DFT results

Q: What does SCAN give for a sheet of Bi2Sb2SeTe5?
A: The electron affinity is 4.58 eV.

Task: estimate the RPBE+D3 result for tetragonal Li₃PSe₄ (I4̄2m).
Answer: mean electronic relative permittivity 4.965 and long-wavelength refractive index (mean over directions) 2.228

Task: estimate the HSEsol result for a neutral Ge vacancy (site 6 of 9) in Ge9Si (Cm) (30-atom cell) (remark: doubtful: the moment doesn't fit the electron count, so bands are partly filled on this k-mesh).
Answer: calculated gap between filled and empty levels 0.000 eV, net spin moment of the cell 1 μB and largest spin moment on one atom 0.125 μB

Task: estimate the PBE result for a (101̄0)-cut slab of MnBi (thickness ≈ 11 Å).
Answer: net magnetic moment 1.79 μB per atom